Computed values

r²SCAN+rVV10 gives vacancy-ordered double perovskite Rb2HfCl6 a rubidium electric field gradient (V_zz) of 0.00 ×10²¹ V/m², a hafnium electric field gradient (V_zz) of 0.00 ×10²¹ V/m², a chlorine electric field gradient (V_zz) of 4.57 ×10²¹ V/m², an asymmetry parameter of the electric field gradient at Cl of 0.00, an absolute value of eQV_zz/h at the chlorine nucleus of 9.02 MHz and a highest-frequency Cl NQR line of 4.51 MHz.

r²SCAN+rVV10 predicts that Ba3Al2Bi4 (C2/c) has an aluminum electric field gradient (V_zz) of -0.25 ×10²¹ V/m², an asymmetry parameter of the electric field gradient at Al of 0.83, an absolute value of eQV_zz/h at the aluminum nucleus of 0.901 MHz and a highest-frequency Al NQR line of 0.245 MHz.

DFT-r2SCAN gives La2Mg12Ag5 (R-3m) a calculated VBM–CBM gap of 0.0 eV.

r²SCAN+SOC gives TlPO4 (Cmcm) a spin-orbit-induced spin splitting in the valence band of 0.00 meV, a valence-band spin-splitting coefficient α of 0.00 eV Å, a conduction-electron spin splitting of 0.00 meV and a coefficient α of the linear-in-k spin splitting in the conduction band of 0.00 eV Å.